Simulation summary

C6N2Se2S2Cl2 (space group P21/c, #14) | r²SCAN+rVV10 | elastic constant C11: 50.5 GPa | elastic constant C12: 20.1 GPa | elastic constant C13: 8.4 GPa | elastic constant C22: 22.3 GPa | elastic constant C23: 8.6 GPa | elastic constant C33: 46.9 GPa
CoFe2V3(PO4)6 (space group P1, #1) | r²SCAN+U | elastic constant C45: -12.4 GPa | elastic constant C46: -1.4 GPa | elastic constant C56: 6.0 GPa
BaSrSiSe4 (space group P21/m, #11) | r²SCAN+rVV10 | elastic constant C46: -4.3 GPa
C10H5BrCl2N2 (space group P21, #4) | r²SCAN+rVV10 | elastic constant C44: 2.5 GPa | elastic constant C55: 5.7 GPa | elastic constant C66: 2.5 GPa | elastic constant C15: 2.4 GPa | elastic constant C25: 0.7 GPa | elastic constant C35: 1.8 GPa